Simulation summary

Task: estimate the HSE06+D3 result for BiTe7S16 in R-3m.
Answer: calculated electronic band gap 0.00 eV

Task: estimate the r2SCAN+U result for CoLi4SbO6 in C2.
Answer: incompressibility 118 GPa

Task: estimate the r2SCAN result for Ba8Bi5S in I-4.
Answer: formation energy from the elements -1.32 eV atom⁻¹

Task: estimate the r2SCAN result for LaPO in P21/m.
Answer: volume per atom 20.9 Å³/atom

Task: estimate the r2SCAN+rVV10 result for CaLiN in Pnma.
Answer: volume per atom 14.0 Å³/atom

Q: What does PBEsol give for In3Sc10Te3 in P-62m?
A: The shear modulus G is 45 GPa and the E-modulus is 113 GPa.

Q: What does r2SCAN+rVV10 give for the (112) surface plane of Ru2CeCP in Cmcm?
A: The work function Φ is 3.77 eV.

Q: What does r2SCAN give for Zn2Zr3O in P4132?
A: The calculated electronic band gap is 0.00 eV.